Calculations on the tetragonal Ga2Ir2La(100) surface (space group P4/nmm, No. 129) (t_film = 4.3 Å) with DFT (r2SCAN) yield a mean density of states in a window of roughly ±0.2 eV centred on EF of 0.471 states/eV per atom.

With HISS, we obtain for a (101) film of Ta5W4Zn (about 13 Å thick ({510} on the underlying cubic axes)) a mean density of states in a window of roughly ±0.2 eV centred on EF of 0.458 states/eV per atom.

With hybrid DFT (HSE06), we obtain for tetragonal AuPdTi (space group I4mm, No. 107) a mean density of states in a window of roughly ±0.2 eV centred on EF of 0.338 states/eV per atom and an average vF of 5.251 10⁵ m/s.

Calculations on a thin (0001)-oriented layer of Co3Cr (~8 Å thick, outermost Co replaced by Ni) with DFT-LDA (remark: doubtful) yield a mean density of states in a window of roughly ±0.2 eV centred on EF of 1.252 states/eV per atom, a spin polarization near the Fermi level of 48.67 % and a largest single-site spin moment (m_max) of 1.580 μ_B.

Calculations on the orthorhombic PbO2(100) surface (space group Pnma, No. 62) (t_film = 16.3 Å) with DFT (r2SCAN) yield a mean density of states in a window of roughly ±0.2 eV centred on EF of 0.101 states/eV per atom.

With r2SCAN+SOC, we obtain for trigonal Hf2N (space group P-3m1, No. 164) a mean density of states in a window of roughly ±0.2 eV centred on EF of 0.679 states/eV per atom and an average vF of 3.393 10⁵ m/s.

With DFT (r2SCAN), we obtain for the hexagonal Zn3PtSc3Si2(10-10) surface (space group P-62m, No. 189) (t_film = 22.5 Å) a mean density of states in a window of roughly ±0.2 eV centred on EF of 0.353 states/eV per atom.

Calculations on the tetragonal NiIr3(100) surface (space group I4/mmm, No. 139) (t_film = 3.7 Å) with optPBE-vdW yield a mean density of states in a window of roughly ±0.2 eV centred on EF of 1.953 states/eV per atom.

With hybrid DFT (HSE06), we obtain for tetragonal Ag2SrSbAs (space group P4/nmm, No. 129) (remark: doubtful) a mean density of states in a window of roughly ±0.2 eV centred on EF of 0.361 states/eV per atom.

With DFT (PBEsol), we obtain for the tetragonal InScSr(100) surface (space group P4/nmm, No. 129) (t_film = 4.9 Å) a mean density of states in a window of roughly ±0.2 eV centred on EF of 0.913 states/eV per atom.

With hybrid DFT (HSE06), we obtain for the tetragonal RuCr2V3(110) surface (space group P4/mmm, No. 123) (t_film = 8.2 Å) a mean density of states in a window of roughly ±0.2 eV centred on EF of 0.612 states/eV per atom.

Calculations on the hexagonal Cu5Au(10-10) surface (space group P-62m, No. 189) (t_film = 15.6 Å) with WC (remark: doubtful) yield a mean density of states in a window of roughly ±0.2 eV centred on EF of 0.310 states/eV per atom.

Calculations on hexagonal AuLaSi (space group P-6m2, No. 187) with DFT (r2SCAN) yield a mean density of states in a window of roughly ±0.2 eV centred on EF of 0.615 states/eV per atom and an average vF of 2.918 10⁵ m/s.

With MS-PBEl, we obtain for LaYS2 (space group R-3m) a mean density of states in a window of roughly ±0.2 eV centred on EF of 0.494 states/eV per atom and an average vF of 6.403 10⁵ m/s.

Calculations on the (001) surface of AgS2 (space group Pa-3) (6.1 Å film) with hybrid DFT (HSE06) yield a mean density of states in a window of roughly ±0.2 eV centred on EF of 0.640 states/eV per atom.

With hybrid DFT (HSE06), we obtain for the tetragonal In3AuBa(100) surface (space group I4mm, No. 107) (t_film = 4.7 Å) a mean density of states in a window of roughly ±0.2 eV centred on EF of 0.692 states/eV per atom.

Calculations on the cubic InPtSr(001) surface (space group P2_13, No. 198) (t_film = 3.5 Å) with vdW-DF3-opt1 yield a mean density of states in a window of roughly ±0.2 eV centred on EF of 0.889 states/eV per atom.

With HSEsol+SOC, we obtain for the monoclinic Pd4PtTa2(001) surface (space group C2/m, No. 12) (t_film = 12.6 Å) a mean density of states in a window of roughly ±0.2 eV centred on EF of 0.304 states/eV per atom.

With PBEsol+SOC, we obtain for the tetragonal Mn2YbGe2(100) surface (space group I4/mmm, No. 139) (t_film = 3.9 Å) (remark: 4f moments left out) a mean density of states in a window of roughly ±0.2 eV centred on EF of 0.706 states/eV per atom, a largest single-site spin moment (m_max) of 2.924 μ_B and a max. abs. orbital moment on a single atom of 0.002 μ_B.

Calculations on the monoclinic PdCoAs6(110) surface (space group C2/m, No. 12) (t_film = 8.9 Å) with DFT (PBEsol) yield a mean density of states in a window of roughly ±0.2 eV centred on EF of 0.343 states/eV per atom.

With N12, we obtain for the (010) surface of Ta5Mo (space group Cmmm) (6.9 Å film) a mean density of states in a window of roughly ±0.2 eV centred on EF of 1.261 states/eV per atom.

With PBEsol+D3, we obtain for the tetragonal Al4Ca(100) surface (space group I4/mmm, No. 139) (t_film = 4.3 Å) (remark: doubtful) a mean density of states in a window of roughly ±0.2 eV centred on EF of 0.564 states/eV per atom.

Calculations on the trigonal Pt2Sc3(10-10) surface (space group P-3m1, No. 164) (t_film = 3.9 Å) with DFT (r2SCAN) yield a mean density of states in a window of roughly ±0.2 eV centred on EF of 1.182 states/eV per atom.

Calculations on hexagonal Hf2Si (space group P-62m, No. 189) with HSEsol yield a mean density of states in a window of roughly ±0.2 eV centred on EF of 0.292 states/eV per atom.